LAK on r²SCAN geometries run on InGaZnO4 quenched into the amorphous state at 3 K ps⁻¹, O atom (bonded to 1 In, 1 Ga and 2 Zn; 2.96 Å from the defect) at an O vacancy holding one H (charge -1; as H on metal; the missing O was bonded to 2 Ga and 1 Zn; nearest metals Ga at 1.6 Å, Zn at 1.7 Å, Ga at 2.1 Å, Ga at 3.1 Å and Zn at 3.5 Å) (remark: such values missed their lab check; a learned potential made the glass; it may ionize in a larger cell; metals trap two of the electrons, and in HSE06 such forms are almost never as stable as charge +1; the sign means little, as η is near 1) finished: oxygen-17 quadrupolar coupling C_Q = 2.03 MHz